First-principles data

formula & symmetry & case & method & remark & result \\
\hline
Hf3Ta2S2Se8 & Cm & neutral Ta vacancy (next to 1 S and 5 Se), 30-atom cell & r2SCAN+D3(BJ) & - & mean outward shift of the defect site's first shell of neighbours -0.009 Å; largest shift of a host atom 0.280 Å \\
Ga7N2P2As3 & P1 & neutral Ga vacancy (site 4 of 7), 28-atom cell & r²SCAN & doubtful: the result may have an error that comes from the set-up or the analysis & mean outward shift of the defect site's first shell of neighbours 0.246 Å \\